DFT results

revTPSS predicts that Cd2SeTe [Ima2] (remark: doubtful: it includes the strain energy of another functional's geometry) has an energy relative to the R3m order of -1.810 meV/atom. DFT-HSE06 predicts that Zn2SSe [P-4m2] (remark: doubtful: it includes the strain energy of another functional's geometry) has an energy relative to the R3m order of -2.522 meV/atom.